DFT results

* tetragonal Fe2NiPd (P4/nmm, tetragonal): PET-OMat-S (machine-learned potential) VRH shear modulus G 51.15 GPa, Young's modulus E in the Hill approximation 139.5 GPa, elastic stiffness c11 275.9 GPa, elastic stiffness c12 73.30 GPa, elastic stiffness c13 153.9 GPa, elastic stiffness c33 220.8 GPa
* cubic BeTiIrAl (F-43m, cubic): LDA VRH shear modulus G 76.89 GPa, Young's modulus E in the Hill approximation 204.5 GPa, elastic stiffness c11 241.2 GPa, elastic stiffness c12 180.0 GPa, elastic stiffness c44 139.9 GPa
* LiCd2GaSe4 (I-42m): MACE-MPA-0+D3(BJ) (machine-learned potential) VRH shear modulus G 14.89 GPa, Young's modulus E in the Hill approximation 40.01 GPa, elastic stiffness c11 52.38 GPa, elastic stiffness c12 34.09 GPa, elastic stiffness c13 38.55 GPa, elastic stiffness c33 58.05 GPa
* monoclinic C3H3ClN2O3 (P21/m, monoclinic): rVV10 VRH shear modulus G 5.52 GPa, Young's modulus E in the Hill approximation 14.56 GPa, polycrystalline Poisson's ratio ν (Hill average) 0.319
* orthorhombic MoIrSi (Pnma, orthorhombic): PET-OMat-S (machine-learned potential) VRH shear modulus G 113.8 GPa, Young's modulus E in the Hill approximation 297.8 GPa, polycrystalline Poisson's ratio ν (Hill average) 0.308, longitudinal sound speed in the polycrystalline material 5.800 km/s, speed of sound (shear waves, polycrystal) 3.053 km/s, elastic-constant Debye temperature T_D 418.4 K
* trigonal BeCdHgSe3 (P3m1, trigonal): GGA-PBEsol VRH shear modulus G 17.97 GPa, Young's modulus E in the Hill approximation 48.67 GPa, elastic stiffness c11 73.82 GPa, elastic stiffness c12 40.59 GPa, elastic stiffness c13 42.25 GPa
* hexagonal Pt5Cu (P-6m2, hexagonal): SevenNet-0 (machine-learned potential) VRH shear modulus G 47.39 GPa, Young's modulus E in the Hill approximation 133.0 GPa, elastic stiffness c11 309.0 GPa, elastic stiffness c12 204.4 GPa, elastic stiffness c13 178.7 GPa, elastic stiffness c33 313.7 GPa
* monoclinic FeCo3Pd3 (Cm, monoclinic): EAM (force field) VRH shear modulus G 50.50 GPa, Young's modulus E in the Hill approximation 138.8 GPa, polycrystalline Poisson's ratio ν (Hill average) 0.375, longitudinal sound speed in the polycrystalline material 4.983 km/s, speed of sound (shear waves, polycrystal) 2.231 km/s, elastic-constant Debye temperature T_D 319.5 K